According to r2SCAN, the Sc-Pd-Al compound Sc<sub>6</sub>Pd<sub>5</sub>Al in Cmmm has a ΔH<sub>f</sub> of -0.83 eV atom⁻¹.
At the r²SCAN+U level, CsMnTiOF<sub>5</sub> in Imma shows a ΔH<sub>f</sub> of -3.28 eV atom⁻¹.